DFT results

BaPb2Hf3O9 in Cmmm, #65 by HSE06 → volumetric mass density 9.683 g cm⁻³, mean distance to the closest neighbouring atom 2.228 Å, unit cell dimension a 5.838 Å, lattice parameter b 17.51 Å, unit-cell edge length c 4.131 Å, average Ba-site bond length (12 nearest neighbors) 2.925 Å